SnGaSr2N (space group P21/m) by r2SCAN+rVV10 → wavelength (dip in reflectance) 620 nm, reflectance (dip in reflectance) 36 %
ScTiZn2 (space group P4/mmm) by r²SCAN → wavelength (dip in reflectance) 670 nm, reflectance (dip in reflectance) 49 %
TiTaSe4 (space group P2/m) by r2SCAN+rVV10 → wavelength (dip in reflectance) 460 nm, reflectance (dip in reflectance) 21 %
RuB2 (space group Pmmn) by r²SCAN → wavelength (dip in reflectance) 410 nm, reflectance (dip in reflectance) 34 %